When Ru2GeSi [P4/mmm, No. 123] is calculated with r2SCAN, the EFG V_zz (Ru) is 0.51 ×10²¹ V/m², the EFG asymmetry parameter η at the Ru site is 0.00, the modulus of the ruthenium nuclear quadrupole coupling e²Qq/h is 5.68 MHz, the highest ν_NQR(Ru) is 1.70 MHz, the EFG V_zz (Ge) is 0.77 ×10²¹ V/m² and the EFG asymmetry parameter η at the Ge site is 0.00.
When Li(N2H4)2(BH4) [Pca21] is calculated with r²SCAN+rVV10, the splitting of the top two valence bands is 0.00 eV.
We ran HSE06 on Pu2H4Se [R-3m] and found that its calculated minimum direct energy gap is 2.56 eV.
When Hf5TiIn2 [I4/mmm, No. 139] is calculated with r2SCAN, the DOS(E_F) is 0.81 per eV per atom.